Formula & Space group & Functional & Result \\
\hline
Na3Tl3CrBr8 & C2/m & r2SCAN+U+rVV10 shifted to the HSE06 gap & refractive index n (λ → ∞) 1.85; high-frequency dielectric constant 3.44; index of refraction at 589 nm 1.90; Δn(λ → ∞) 0.085; birefringence value (Δn) at λ = 589 nm 0.092; ν_d 25 \\
Rb2Mg5P4 & Cmcm & r2SCAN shifted to the HSE06 gap & refractive index n (λ → ∞) 2.57; high-frequency dielectric constant 6.59; index of refraction at 589 nm 2.83; Δn(λ → ∞) 0.030; birefringence value (Δn) at λ = 589 nm 0.039; E_onset (direct absorption, α = 1/μm) 2.78 eV \\